First-principles data

| crystal | case | method | remark | result |
|---|---|---|---|---|
| clean Rh(111) | ordered monolayer of the thiol C18H38S (R-SH → RS* + ½ H2, R = octadecyl), 5.36 molecules/nm², 1 per cell | optB88-vdW on rev-vdW-DF2 geometries | not checked against measurements | per-molecule reaction energy ΔEr (from the uncoated surface and gaseous reactant, ΔEr < 0 favorable) -3.78 eV |
| reduced-density amorphous InGaZnO4 (ρ = 5.24 g cm⁻³) | O atom (bonded to 1 In and 3 Zn; 3.96 Å from the defect) at interstitial H (charge -1; as a hydroxyl; nearest metals Ga at 2.5 Å, Zn at 2.5 Å, In at 2.7 Å, Zn at 3.0 Å and In at 3.1 Å) | LAK on r²SCAN geometries | such values missed their lab check; a learned potential made the glass; it may ionize in a larger cell; metals trap two of the electrons, and in HSE06 such forms are almost never as stable as charge +1; includes a lasting rearrangement of the glass | ¹⁷O quadrupole coupling constant (C_Q) 1.03 MHz |
| non-crystalline SiO2 with 4.1 surface OH per nm² | reaction O-H* + O-SiH3* → (O)2SiH2* + H2 (later ligand exchange; following O-H* + SiH3(NiPr2) → O-SiH3* + HNiPr2; the grafted Si is bonded to one O of the surface), slab model with a 1.45 nm² lateral cell | ωB97M-V//r²SCAN+rVV10 with a CCSD(T) cluster correction | not checked against measurements; one patch of a glass that a learned potential made | energy of reaction to the separated products -0.74 eV; E_rxn, adsorbed final state, no desorption -0.81 eV; E_des of the gaseous product 0.06 eV |
| 6-atom W nucleus on a Cu(100) substrate | - | r²SCAN+rVV10 | this method missed its lab check; reactions weren't searched for, so a lower one may exist | relative energy of the surface-bond-cleaving geometry versus the lowest-lying intact geometry -2.12 eV |